Within AM05, thortveitite-type manganous pyrophosphate in C2/m (biaxial ε∥ = -0.5%, (100) plane) is found to have a max. atomic spin moment ms of 4.587 μB, a ΔE vs. the undeformed cell of 0.355 meV/atom and an average in-plane stress (tensile positive) of -0.999 GPa.

Within GGA-PBE, lanthanum orthoferrite in P3m1 (in the unit cell of LaScO3) is found to have a max. atomic spin moment ms of 4.097 μB. Experimentally, unstrained LaFeO3 (Pnma) has an ordered moment of 4.6 μB (for Fe).

Within DFT-LDA, CuFeSeTe in Pmm2 is found to have a max. atomic spin moment ms of 2.794 μB.

Within r2SCAN meta-GGA, CsVSe2O8 in P321 is found to have a max. atomic spin moment ms of 1.820 μB.

Within GGA-PBEsol, CoZn5O6 in P3m1 is found to have a max. atomic spin moment ms of 2.520 μB.

BaSrMn2O6 in P-6m2 (under uniaxial strain of +1.2% in the [1-100] direction) was studied in r2SCAN meta-GGA (remark: not the ground state), where its max. atomic spin moment ms equals 2.807 μB, its ΔE vs. the undeformed cell equals 0.699 meV/atom and its σ (uniaxial, tension positive) equals 1.661 GPa.

CsNiRhF6 in Imma was studied in PBE+U, where its max. atomic spin moment ms equals 1.830 μB.

Within r2SCAN meta-GGA, La2TiBiO6 in R3 is found to have a max. atomic spin moment ms of 0.113 μB.

SrFe2Si9 in C2/c was studied in GGA-PBE, where its max. atomic spin moment ms equals 0.000 μB.

Within MS2, ZnMn2O4 in Imma (+0.5% biaxial strain in the (001) plane) is found to have a max. atomic spin moment ms of 4.195 μB.

manganese(II) telluride in Fm-3m (ferromagnetically ordered) was studied in HSE06 hybrid DFT, where its max. atomic spin moment ms equals 4.480 μB. In experiments on MnTe (NiAs type, P63/mmc), the ordered moment is 5 μB (for Mn).

Ti3Zn5 in P4/mmm was studied in GGA-PBE (remark: doubtful), where its max. atomic spin moment ms equals 0.140 μB.

VSn3S7Se in P3m1 was studied in HSE06 hybrid DFT, where its max. atomic spin moment ms equals 1.236 μB.

Within PBE+U, Li4VF8 in P2 is found to have a max. atomic spin moment ms of 0.990 μB.

Within PBE+D3(BJ), PbMnI4 in R-3m (biaxial ε∥ = -0.5%, (0001) plane) is found to have a max. atomic spin moment ms of 4.466 μB, a ΔE vs. the undeformed cell of 0.236 meV/atom and an average in-plane stress (tensile positive) of -0.212 GPa.

Ni2SiGe2 in P63/mmc was studied in GGA-PBE, where its max. atomic spin moment ms equals 0.000 μB.